Calculated properties

α-Al2O3 [R-3c], Hf on Al's site, charge 0, spin 1/2, about C3 symmetry, nucleus: Al with 6 O at 1.82 to 1.99 Å, 2.91 Å from the atom with the most spin, mean of 3 alike; HSE06 (remark: the isotropic part lacks core polarization); a_iso(²⁷Al): 11.3 MHz; ²⁷Al anisotropic hyperfine constant b (A∥ = a + 2b): 0.48 MHz